Simulation summary

## Sc₂TeSeH₂ in P6̄m2
PET-OMat-S (machine-learned potential) results
K_0: 77 GPa

## CdScInO₄ in Imma
DFT (PBEsol) results
K_0: 146 GPa

## CaMg₂S₃ in Immm
MACE-MPA-0 (machine-learned potential) results
K_0: 66 GPa

## ScHf₃O₂S₂ in P3m1
SevenNet-0 (machine-learned potential) results
remark: doubtful: it relaxed to a cell whose proportions differ from the given one's by over 8%
K_0: 169 GPa

## Al₄NAs₂P in R3m
GFN1-xTB (tight binding) results
K_0: 72 GPa

## Ti₃Cu₂Al in P4/mmm
DFT (PBEsol) results
K_0: 134 GPa

## Be₃RuTi₄ in Im3̄m
DFT (PBEsol) results
K_0: 154 GPa

## Ta₄V₄AlSn₃ in P2/m
MACE-MPA-0 (machine-learned potential) results
K_0: 143 GPa